Calculated properties

Formula; System; Theory; d(B–O) for the bond formed by the reaction [Å]; MBO(B–O) for the bond formed during the reaction
pre-reaction complex of the gas-phase ligand exchange TaH(CH₃O)₄ + BH₃ → TaH₂(CH₃O)₃ + BH₂OCH₃; total electron spin 0; ωB97X-D3(BJ); 2.92; 0.00
the product complex of the gas-phase ligand exchange Ir(acac)(cod) + BCl3 → Ir(cod)Cl + BCl2OC(CH3)(CHC(CH3)(O)); "singlet; acac: acetylacetonate, cod: 1,5-cyclooctadiene"; ωB97X-D3(BJ); 1.47; 1.96